{"formula": "TiO2(110) (rutile, clean surface)", "case": "surface Ti atom (bonded to 5 O, and to N of the adsorbate; 1.0 Å below the adsorbate-free surface's top heavy atom) beside the adsorbed product of the step Hf(NMe2)4 → Hf(NMe2)3* + NMe2*, 0.87 nm⁻² coverage", "xc": "r2SCAN ΔSCF on r2SCAN+rVV10 geometries", "remark": "its lab check passed, but had no case like this; the product may have lower forms; less sure for a transition metal in a compound", "ΔBE_initial(Ti 2p3/2) vs. substrate peak [eV]": -0.51}
{"formula": "CrB-type VB", "sg": "Cmcm", "case": "geometry optimized at the r²SCAN level, axis convention c < a < b", "xc": "r2SCAN + Boltzmann transport with a constant mean free path", "remark": "this method missed its lab check", "295 K ordinary Hall coeff. (low field, B along a, − for electrons, + for holes) [×10⁻¹⁰ m³/C]": -5.91, "normal Hall coefficient at 295 K (low field along b, negative for n-type conduction) [×10⁻¹⁰ m³/C]": -3.15, "low-field ordinary Hall coefficient RH at 295 K for B ∥ c [×10⁻¹⁰ m³/C]": -8.93, "directionally averaged low-field Hall coefficient R0 at T = 295 K [×10⁻¹⁰ m³/C]": -6.00}
{"formula": "gaseous Zn(NHtBu)2", "case": "name: bis(tert-butylamido)zinc", "xc": "B2GP-PLYP-D3(BJ)//ωB97X-D3(BJ)", "remark": "not checked against measurements; the ion is at best metastable", "EA_ad [eV]": -0.20, "vertical electron detachment energy of the anion [eV]": 0.80}
{"formula": "same-plane nearest-neighbor selenium vacancy pair in an isolated 2H-MoSe2 monolayer", "xc": "dielectric-dependent range-separated hybrid r2SCAN", "remark": "the defect holds the carrier little better than the perfect sheet does; such values missed their lab check", "trap level Et − Ev (-/2-) [eV]": 2.48, "trap depth Ec − Et (-/2-) [eV]": -0.04, "(-1/-2) transition level referenced to vacuum [eV]": -3.51}
{"formula": "the reaction Al(CH3)3F* + TiF3* → Al(CH3)2F* + Ti(CH3)F3* on Al-terminated Al3Ti(110)", "xc": "harmonic transition-state theory on r2SCAN+rVV10//rev-vdW-DF2", "remark": "the same calculation in rev-vdW-DF2 missed its lab check on barriers", "base-10 logarithm of the per-site reverse rate constant in s⁻¹ at 300 °C and unit coverages": 1.9}
{"formula": "wurtzite BeO", "sg": "P63mc", "case": "Cu on Be's site", "xc": "DD-RSH-CAM", "d_min(Cu–O), q = +2 [Å]": 1.80, "displacement of Cu from the lattice site in charge state +2 [Å]": 0.10, "d_min(Cu–O), q = +1 [Å]": 1.80, "displacement of Cu from the lattice site in charge state +1 [Å]": 0.14, "d_min(Cu–O), q = 0 [Å]": 1.85, "displacement of Cu from the lattice site in charge state 0 [Å]": 0.02}
{"formula": "InGaZnO4", "sg": "P2/m", "case": "Al on Ga's site next to Zn on Ga's site, Ga and Zn ordered in rows, charge 0, spin 1/2, about Cs symmetry, nucleus: Al with 5 O at 1.81 to 1.93 Å, part of the defect, 1.84 Å from the atom with the most spin", "xc": "r2SCAN on HSE06 geometries", "²⁷Al CQ [MHz]": 4.10, "spin-up minus spin-down electron count in the atom's Voronoi cell [electrons]": -0.010}
{"formula": "bare (110) face of tungsten", "case": "reaction [S]* + Ta(NtBu)(NMe2)3 → NMe2* + [S]Ta(NtBu)(NMe2)2 (Ta(NtBu)(NMe2)3 = (tert-butylimido)tris(dimethylamido)tantalum) at a full inhibitor layer of butanethiol (bound by BuSH → C4H9* + S* + ½ H2; 2.7 per nm²), less one molecule per cell,, supercell area 1.48 nm², p_gas = 10 Pa", "xc": "transition-state theory on rev-vdW-DF2//r2SCAN+rVV10", "remark": "not checked against measurements; with estimated vibrations", "log10 of the rate constant from the adsorbed state in s⁻¹ at 250 °C": 8.4}